DFT results

stack with a mixed oxide of gallium (50%) and germanium (50%) between amorphous SiO2 and amorphous HfO2
functional: r2SCAN
remark: a learned potential made the glass
ΔVt: 0.038 V
extra thickness: 2.40 Å
energy relative to the crystalline oxide, normalised per cation: 0.356 eV

stack with a mixed oxide of germanium (50%) and magnesium (50%) between amorphous SiO2 and amorphous HfO2
functional: r2SCAN
remark: a learned potential made the glass
ΔVt: -0.179 V
extra thickness: 2.05 Å
energy relative to the crystalline oxide, normalised per cation: 0.185 eV

stack with a mixed oxide of barium (50%) and molybdenum (50%) between amorphous SiO2 and amorphous HfO2
functional: r2SCAN
remark: a learned potential made the glass
ΔVt: -0.801 V
extra thickness: 3.77 Å
energy relative to the crystalline oxide, normalised per cation: -1.27 eV

stack with a mixed oxide of scandium (75%) and magnesium (25%) between amorphous SiO2 and amorphous HfO2
functional: r2SCAN
remark: a learned potential made the glass
ΔVt: -0.183 V
extra thickness: 1.97 Å
energy relative to the crystalline oxide, normalised per cation: 0.240 eV

stack with a mixed oxide of tungsten (75%) and aluminum (25%) between amorphous SiO2 and amorphous HfO2
functional: r2SCAN
remark: a learned potential made the glass
ΔVt: -0.057 V
extra thickness: 3.80 Å
energy relative to the crystalline oxide, normalised per cation: 0.223 eV

stack with a mixed oxide of neodymium (75%) and gallium (25%) between amorphous SiO2 and amorphous HfO2
functional: r2SCAN
remark: a learned potential made the glass
ΔVt: -0.535 V
extra thickness: 2.54 Å
energy relative to the crystalline oxide, normalised per cation: -0.265 eV

amorphous SiO2/HfO2 with an oxide layer of 75% Na and 25% La
functional: r2SCAN
remark: a learned potential made the glass
ΔVt: -1.35 V
extra thickness: 1.87 Å
energy relative to the crystalline oxide, normalised per cation: -1.08 eV

stack with a mixed oxide of germanium (75%) and indium (25%) between amorphous SiO2 and amorphous HfO2
functional: r2SCAN
remark: a learned potential made the glass
ΔVt: -0.107 V
extra thickness: 2.64 Å
energy relative to the crystalline oxide, normalised per cation: 0.327 eV

amorphous SiO2/HfO2 with an oxide layer of 75% Ta and 25% Lu
functional: r2SCAN
remark: a learned potential made the glass
ΔVt: 0.035 V
extra thickness: 3.11 Å
energy relative to the crystalline oxide, normalised per cation: 0.155 eV

stack with a mixed oxide of gallium (75%) and scandium (25%) between amorphous SiO2 and amorphous HfO2
functional: r2SCAN
remark: a learned potential made the glass
ΔVt: 0.043 V
extra thickness: 2.08 Å
energy relative to the crystalline oxide, normalised per cation: 0.265 eV

stack with a mixed oxide of beryllium (50%) and lithium (50%) between amorphous SiO2 and amorphous HfO2
functional: r2SCAN
remark: a learned potential made the glass
ΔVt: -0.491 V
extra thickness: 1.05 Å
energy relative to the crystalline oxide, normalised per cation: -0.126 eV

stack with a mixed oxide of lithium (50%) and neodymium (50%) between amorphous SiO2 and amorphous HfO2
functional: r2SCAN
remark: a learned potential made the glass
ΔVt: -0.791 V
extra thickness: 1.77 Å
energy relative to the crystalline oxide, normalised per cation: -0.559 eV